{"formula": "AgKPRb", "sg": "P2_1/m, monoclinic", "case": "neutral missing P atom (VP), simulation box of 32 atoms", "xc": "DFT (r2SCAN)", "average outward breathing displacement of the defect's nearest neighbours [angstrom]": -0.012, "maximum host-atom displacement [angstrom]": 0.213}